1. unsupported (111) nanosheet comprising 5 cationic layers of orthorhombic Pca21-ZrO2, P along c, adsorption of 1 OH⁻ on the P+ surface and 1 H⁺ on the P− surface per 46 Å²: r2SCAN+rVV10 (remark: not checked against measurements) mean bond length of oxygen with 2 cation neighbours on the positively polarised face 2.03 Å, mean QTAIM charge of O with 2 nearest-neighbour cations at the polarisation's positive face -1.28 e, mean bond length of oxygen with 3 cation neighbours on the positively polarised face 2.18 Å, mean QTAIM charge of O with 3 nearest-neighbour cations at the polarisation's positive face -1.33 e, mean bond length of oxygen with 4 cation neighbours on the positively polarised face 2.20 Å, mean QTAIM charge of O with 4 nearest-neighbour cations at the polarisation's positive face -1.35 e
2. t-phase ZrO2 (P42/nmc) with 3.12% Ba (cation-site basis) and 1.56% compensating O vacancies (O-site basis), in-plane lattice fixed to the polar phase's (111) plane at 0% biaxial strain, most stable orientation of this phase, one Zr31BaO63 special quasirandom structure: HSE06 on r2SCAN+rVV10 geometries (remark: the same calculation in r2SCAN+rVV10 missed its lab check) film energy relative to the polar orthorhombic phase (Pca2_1) film 27.8 meV per formula unit
3. hydroxylated α-cristobalite SiO2(101) (single silanols, 4.9 OH/nm²), Cl atom (in CH4Cl2HfN; bonded to Hf; one of 2 alike) of the adsorbed product of the step O-HfCl3* + MeNH2 → O-HfCl2(NHMe)* + HCl (earlier: HfCl4 binds at O-H and loses Cl as HCl), adsorbed at a surface density of 0.61 × 10¹⁴ per cm²: r2SCAN on r2SCAN+rVV10 geometries (remark: the product may have lower forms) Bader atomic charge q(Cl) in the electronic ground state -0.62 e, Q_Bader of Cl (final state, incl. core-hole charge) 0.11 e, change in adsorbate Bader electron population from the ground state to the core-hole state (overestimates electron transfer) 0.14, initial-state Cl 2p3/2 CLS range over like atoms (max − min) 0.23 eV
4. zinc-blende indium arsenide in F-43m, no. 216, Cd substitutional on In (CdIn): HSE06 + a hydrogenic model with r2SCAN's band mass (remark: spin-orbit coupling matters here, and is left out; this method missed its lab check) (0/−) acceptor level above the valence band 0.02 eV, (0/−) acceptor level below the conduction band 0.40 eV [experiment: InAs (F-43m): defect level above the valence band 20 meV (for Cd, acceptor)]
5. near-interface Ge vacancy in a pseudomorphic Si0.5Ge0.5/Si(001) heterostructure, in the Si0.5Ge0.5, 4.9 Å away from interface 1, site bonded to 2 germanium and 2 silicon atoms: hybrid DFT (HSE06) (remark: one site in one model) net spin moment of the cell at charge -1 1 Bohr magnetons, closest Si···Ge approach across the vacancy at charge state -1 2.77 Å, largest Hirshfeld-projected spin on any one atom, an Si atom, charge state -1 0.26 Bohr magnetons
6. W self-diffusion along the Σ5 (310)[001] symmetric tilt grain boundary in bcc W: DFT (PBEsol) (remark: the same calculation in r2SCAN missed its lab check) tungsten vacancy formation energy 2.40 eV, energy of formation of a W self-interstitial 2.99 eV
7. hydroxylated monoclinic HfO2(-111), with 2.3 terminal OH and 2.3 bridging OH per nm², band of the Hf-Cl stretch of Cl bonded to Hf (one mode per cell) at the reacting site after the step O-H* + O-HfCl3* → (O)2HfCl2* + HCl (earlier: HfCl4 binds at O-H and loses Cl as HCl), 1.3 nm² cell: DFT (PBEsol) (remark: such values missed their lab check in r2SCAN+rVV10; the product may have lower forms) harmonic frequency 370 1/cm
8. OH/4H-SiC(0001) (one adsorbate on each top Si) after OH → Cl substitution at 6.1 nm⁻², removal of one surface atom as CCl4(g), 0.98 nm² supercell: RPBE//r2SCAN+rVV10 (remark: not checked against measurements; an upper bound; on the hexagonally stacked one of this polytype's two terraces; the starting surface has a lower form) lowest-energy removal cost among the sites examined, any ligands taken off the surface 10.57 eV
9. single P_Al defect 5.4 Å beneath the Al-terminated Al3Ti(110) surface: BEEF-vdW on rescaled rev-vdW-DF2 geometries (remark: the same calculation in rev-vdW-DF2 missed its lab check on pure metals) formation energy of substitutional P at the Al site relative to PH3(g) − 3/2 H2(g) and Al(s) -0.38 eV
10. Ru(CH2CHCHCH2)(CO)3(g) + 4 HCOOH(g) → Ru(s) + 11 CO(g) + 7 H2(g): r2SCAN+rVV10//rev-vdW-DF2 (remark: this method missed its lab check, putting depositions too far uphill) electronic energy change of the reaction, ΔE 13.23 eV, Gibbs free energy change at 200 °C for gaseous reactants and products each at 1 bar 2.72 eV, Gibbs free energy change at 300 °C for gaseous reactants and products each at 1 bar 0.93 eV, Gibbs free energy change at 400 °C for gaseous reactants and products each at 1 bar -0.86 eV
11. CH3C(O)2CHC(CH2)O adsorbed on the Mo (110) facet: rev-vdW-DF2 (remark: this method missed its lab check) formation energy referenced to gas-phase CH4, H2O and H2 1.90 eV
12. NiAl (CsCl structure) Σ3 (112)[1-10] STGB containing Co substituted for Ni, 4.98 solute atoms/nm²: r2SCAN + Landauer transport (remark: this method missed its lab check on pure metals' clean boundaries; the solute hardly binds there; the solute's site lies off the boundary plane; what a magnetic solute adds depends strongly on the functional; the functionals differ on the solute's moment; may not be converged) ΔγGB (specific resistance change from the clean GB) 0.299 fΩ m², area-specific resistance 0.590 fΩ m², ⟨R⟩, average electron reflection probability 38.2 %, G/A (Landauer) 0.6474 ×10¹⁵ S/m²
13. Si0.5Ge0.5(100)-(2×1), with one H on each dimer atom, after replacing 6.5 H per nm² by Br, removal of one surface atom as SiBr4(g), 1.23 nm² cell: RPBE//r2SCAN+rVV10 (remark: not checked against measurements; an upper bound; one random arrangement of the alloy) lowest-energy removal cost among the sites examined, any ligands taken off the surface 1.84 eV
14. freestanding GaSe monolayer with one Se vacancy: hybrid DFT (HSE06) (remark: a charge is only barely stable) favoured charge state q for EF in the middle of the gap 0.00 e, upper limit of the stable charge-state range 2 e, lowest thermodynamically stable charge state -1 e
15. low-density non-crystalline InGaZnO4 (mass density 4.75 g/cm³), Zn atom (neighbours O at 1.81, 1.91 and 1.94 Å; nearest metal Zn at 2.97 Å; 2.58 Å from the defect) at interstitial H (charge +1; as a hydroxyl; nearest metals Ga at 2.5 Å, Ga at 2.5 Å, Zn at 2.6 Å, In at 2.9 Å and In at 3.2 Å): HSE06 ΔSCF on r2SCAN geometries (remark: not checked against measurements; a learned potential made the glass; the structure isn't a minimum in HSE06; without the cell's charged background, about 0.2 eV higher per unit of positive charge) Zn 2p core-level binding energy shift relative to the Zn average in the defect-free film 0.60 eV
16. gaseous RhCl(NH2), name: amidochlororhodium: ωB97M-V without VV10//ωB97X-D3(BJ) (remark: a ground state's spin is unsure) permanent dipole moment 3.38 D